We ran GFN1-xTB (tight binding) on ordered Ga0.2In0.8As0.6P0.4 in R3m and found that its lowest optical phonon at the zone centre (negative if imaginary) is 15.91 cm⁻¹. We ran MACE-MPA-0 (machine-learned potential) on ordered Mg0.5Hg0.5O in R-3m (+2% uniaxial strain along [1-100]) and found that its energy relative to the unstrained cell is 1.961 meV/atom and its uniaxial stress, positive in tension is 2.265 GPa. We ran r2SCAN+rVV10 on Zr3S2Se4 in P-3m1 and found that its lowest optical phonon at the zone centre (negative if imaginary) is 21.40 cm⁻¹. We ran DFT-LDA on Al2Ga3N3O3 in Pmm2 and found that its formation energy is -1.7 eV/atom. When ordered LiTa0.5Nb0.5O3 in P1 is calculated with r2SCAN+D3(BJ), the static dielectric constant is 14. We ran HSE06 hybrid DFT on ordered ZrS1.5Te0.5 in Pmn21 and found that its theoretical band gap is 0.4 eV. When CaNiSn2Ge in I4mm is calculated with DFT (PBEsol), the resistivity at 300 K is 24 μΩ cm. When Fe2Pt2Ga in C2/m is calculated with DFT (PBEsol), the magnetic moment is 1.1 μB/atom. When Ba2LiO2Br in R-3m is calculated with r2SCAN+D4 (remark: doubtful), the hole mass (harmonic mean over directions) is 2.056 m_e. We ran r2SCAN meta-GGA on TiRu5Al4 in P4/mmm and found that its resistivity at 300 K is 13 μΩ cm. We ran PET-MAD-S 1.6 (machine-learned potential) on ordered GaP0.125As0.375Sb0.5 in R3m and found that its formation energy is -0.3 eV/atom. When ordered BaZn0.75Hg0.25As in P1 is calculated with r2SCAN meta-GGA, the electron effective mass is 0.46 m_e. When Ir2PdZn4 in I4/mmm is calculated with HSE06 hybrid DFT, the theoretical band gap is 0.0 eV. We ran DFT (PBEsol) on V2InC in P63/mmc and found that its resistivity at 300 K is 21 μΩ cm. When MoNb2TaC4 in Pmmm is calculated with r2SCAN+D3(BJ)-ATM, the formation energy is -0.5 eV/atom. We ran r2SCAN+SOC on Nb9Fe2Ru in C2/m (-1% biaxial strain in the (001) plane) and found that its density of states within about 0.4 eV of the Fermi level is 0.681 states/eV per atom, its energy relative to the unstrained cell is 3.200 meV/atom and its mean in-plane stress, positive in tension is -3.171 GPa. When CaGa2O4 in Fd-3m is calculated with DFT-LDA, the theoretical band gap is 3.0 eV. When ordered Hg0.2Zn0.8Te in I-4m2 (at 2 GPa) is calculated with SevenNet-0 (machine-learned potential), the volume is 30 Å³/atom. When ordered In0.4Ga0.4Al0.2Sb in R3m is calculated with r2SCAN meta-GGA (remark: without LO-TO splitting), the highest zone-center phonon is 316 cm-1. We ran r2SCAN meta-GGA on cristobalite-type GeO2 in P41212 and found that its density is 3.935 g/cm³, its mean distance to the nearest neighbour is 1.745 Å, its lattice constant a is 4.983 Å, its lattice constant c is 7.113 Å and its mean distance from the Ge site to its 4 nearest neighbours is 1.745 Å. In experiments on GeO2 (P41212), a = 4.99, c = 7.06 Å (α-cristobalite type). In experiments on GeO2 (phase not stated), the density is 4.228 g/cm³ (298 K). When FePb2 in I4/mcm is calculated with PET-OMat-S (machine-learned potential), the lowest optical phonon at the zone centre (negative if imaginary) is 50.68 cm⁻¹. We ran HSE06 hybrid DFT on Cu2NiIn in P4/mmm (remark: without LO-TO splitting) and found that its highest zone-center phonon is 218 cm-1. When orthorhombic CuGeO3 in Pmma is calculated with r2SCAN+rVV10 (remark: not the ground state), the largest spin moment on one atom is 0.713 μB. We ran r2SCAN+D3(BJ)-ATM+SOC on Mo2GeSi3 in P4/nmm and found that its formation energy is -0.4 eV/atom.